With harmonic transition-state theory on optB88-vdW//rev-vdW-DF2, we obtain for the reaction Zn(C2H5)Cl* → Zn(C2H5)* + Cl* on Ni(111) (remark: the same calculation in rev-vdW-DF2 missed its lab check on barriers; no saddle, as the path falls straight to the products; a reactant or product has no intact minimum) a log10 of the reverse rate coefficient in s⁻¹ per surface site at 300 °C, for unit coverages of the reacting species of 8.9.
With harmonic transition-state theory on r2SCAN+rVV10//rev-vdW-DF2, we obtain for Ir(cyclo[CCH₂CH₂CHCHCH₂CH₂CH])(EtCp)* → Ir(EtCp)* + cyclo[CCH₂CH₂CHCHCH₂CH₂CH]* on Ir(100) (remark: the same calculation in rev-vdW-DF2 missed its lab check on barriers; the saddle has no imaginary mode on a rigid slab; the barrier may be too low, as DFT didn't follow the whole path) a log10 of the reverse rate coefficient in s⁻¹ per surface site at 300 °C, for unit coverages of the reacting species of 0.8.
With harmonic transition-state theory on RPBE//rev-vdW-DF2, we obtain for the reaction TiCpCl2* → TiCpCl* + Cl* on Si/Ti-terminated Ti5Si3(0001) (remark: the program warned about an electronic state) a log10 of the reverse rate coefficient in s⁻¹ per surface site at 300 °C, for unit coverages of the reacting species of 6.0.
With harmonic transition-state theory on r2SCAN+rVV10//rev-vdW-DF2, we obtain for the reaction HCOOH* → COOH* + H* on Ru(10-15) precovered with 1.8 PhEt per nm² (1.69 nm² cell, PhEt: ethylbenzene) (remark: the same calculation in rev-vdW-DF2 missed its lab check on clean surfaces' barriers; the saddle is mainly another motion than the bond's breaking) a log10 of the reverse rate coefficient in s⁻¹ per surface site at 300 °C, for unit coverages of the reacting species of 4.6.
With harmonic transition-state theory on r2SCAN+rVV10//rev-vdW-DF2, we obtain for the reaction Si2H6* + F* → SiH3SiH2* + HF* on Ru/Si-terminated CsCl-type RuSi(110) precovered with 12.3 F per nm² (surface cell area 0.97 nm²) (remark: the same calculation in rev-vdW-DF2 missed its lab check on clean surfaces' barriers; the surface itself rearranges; the layer rearranges into a lower form than its reference; a pose with a barely broken bond is lower; an adsorbate has partly split; an adsorbed state may be short-lived; the layer has a lower arrangement that the search missed; may include a further rebuilding of the surface; only an estimate, as no saddle converged) a log10 of the reverse rate coefficient in s⁻¹ per surface site at 300 °C, for unit coverages of the reacting species of -0.8.
Calculations on the reaction Cu(hfac)2* → Cu(hfac)* + hfac* on Al/Cu-terminated θ-CuAl2(101) (hfac: hexafluoroacetylacetonate) with harmonic transition-state theory on rev-vdW-DF2 (remark: this method missed its lab check on barriers; the surface itself rearranges; the program warned about an electronic state; it probably has a faster way to split; no saddle was found on the path; further bonds break past the saddle) yield a log10 of the reverse rate coefficient in s⁻¹ per surface site at 300 °C, for unit coverages of the reacting species of 1.5.
With harmonic transition-state theory on RPBE//rev-vdW-DF2, we obtain for the elementary step Mo(NH₃)P(PF₃)₂* → MoP(PF₃)₂* + NH₃* on the Mo/N termination of β-Mo₂N(001) (remark: the program warned about an electronic state) a log10 of the reverse rate coefficient in s⁻¹ per surface site at 300 °C, for unit coverages of the reacting species of 5.1.
Calculations on the reaction Mo(C6H6)2* → Mo(cyclo[CCHCHCHCHCH])(C6H6)* + H* on Mo(110) with harmonic transition-state theory on r2SCAN+rVV10//rev-vdW-DF2 (remark: the same calculation in rev-vdW-DF2 missed its lab check on barriers; an adsorbate's ring lies on the surface, and has nearly left its metal) yield a log10 of the reverse rate coefficient in s⁻¹ per surface site at 300 °C, for unit coverages of the reacting species of -26.5.
With harmonic transition-state theory on optB88-vdW//rev-vdW-DF2, we obtain for the reaction CHC* → CH* + C* on Si/Ti-terminated C54-TiSi2(131) (axes a < b < c) (remark: the same calculation in rev-vdW-DF2 missed its lab check on barriers; the surface itself rearranges) a log10 of the reverse rate coefficient in s⁻¹ per surface site at 300 °C, for unit coverages of the reacting species of 0.7.
With harmonic transition-state theory on rev-vdW-DF2, we obtain for the reaction SiH3CH3* → CH3* + SiH3* on Si-terminated IrSi(011) (axes b < a < c) precovered with 8.9 CH3 per nm² (surface cell area 1.57 nm²) (remark: this method missed its lab check on clean surfaces' barriers; the layer has a lower arrangement that the search missed; the barrier may be too high, as the path starts above the reactants' lowest state; counts from the reactant's rearranged layer; the top may be too high, as its layer is in a higher form than the reactant's; the barrier may be too low, as DFT didn't follow the whole path) a log10 of the reverse rate coefficient in s⁻¹ per surface site at 300 °C, for unit coverages of the reacting species of -6.6 and a log10 of the reactive sticking coefficient at 300 °C, neglecting site blocking by the layer of -25.3.
With harmonic transition-state theory on r2SCAN+rVV10//rev-vdW-DF2, we obtain for the RhCl(CO)₂* + Si* → Rh(CO)₂* + SiCl* step on the (111) surface of Rh (remark: the same calculation in rev-vdW-DF2 missed its lab check on barriers; a ligand is bound by another atom than usual; the slab's lower magnetic state isn't used) a log10 of the reverse rate coefficient in s⁻¹ per surface site at 300 °C, for unit coverages of the reacting species of 5.1.
Calculations on Al(CH₃CH(CH₂)CH₃)3Cl* + RuCl(CO)₃* → Al(CH₃CH(CH₂)CH₃)2Cl* + Ru(CH₃CH(CH₂)CH₃)Cl(CO)₃* on the Al/Ru-terminated RuAl(110) surface with harmonic transition-state theory on r2SCAN+rVV10//rev-vdW-DF2 (remark: the same calculation in rev-vdW-DF2 missed its lab check on barriers; a ligand is bound by another atom than usual; a much lower path may exist; the slab's lower magnetic state isn't used) yield a log10 of the reverse rate coefficient in s⁻¹ per surface site at 300 °C, for unit coverages of the reacting species of -15.7.
With harmonic transition-state theory on RPBE//rev-vdW-DF2, we obtain for SiH₂I₂* → SiHI₂* + H* on Co/Si-terminated CoSi(100) with 3.2 Me-amd per nm² (1.56 nm² cell, Me-amd: N,N'-dimethylacetamidinate) (remark: the layer rearranges into a lower form than its reference; the layer has a lower arrangement that the search missed; the barrier may be too low, as DFT didn't follow the whole path) a log10 of the reverse rate coefficient in s⁻¹ per surface site at 300 °C, for unit coverages of the reacting species of -1.7.
Calculations on the reaction Pt(CH3)2(cod)* + O* → Pt(CH2)(CH3)(cod)* + OH* on Pt(111) (cod: 1,5-cyclooctadiene) with harmonic transition-state theory on rev-vdW-DF2 (remark: this method missed its lab check on barriers; an adsorbate's ring lies on the surface, and has nearly left its metal; a lower path, on which other bonds change too, may exist; a much lower path may exist) yield a log10 of the reverse rate coefficient in s⁻¹ per surface site at 300 °C, for unit coverages of the reacting species of -0.5.
Calculations on the reaction Ni(EtCp)2* → Ni(cyclo[C(CHCH3)CHCHCHCH])(EtCp)* + H* on Ni-terminated δ-Ni2Si(100) (axes b < a < c) with harmonic transition-state theory on r2SCAN+rVV10//rev-vdW-DF2 (remark: the same calculation in rev-vdW-DF2 missed its lab check on barriers; an adsorbate's ring lies on the surface, and has nearly left its metal) yield a log10 of the reverse rate coefficient in s⁻¹ per surface site at 300 °C, for unit coverages of the reacting species of -15.0.
Calculations on the surface reaction CH₃C_ads → CH₃_ads + C_ads at the Al/Co-terminated (110) surface of CoAl with harmonic transition-state theory on rev-vdW-DF2 (remark: this method missed its lab check on barriers) yield a log10 of the reverse rate coefficient in s⁻¹ per surface site at 300 °C, for unit coverages of the reacting species of 3.1.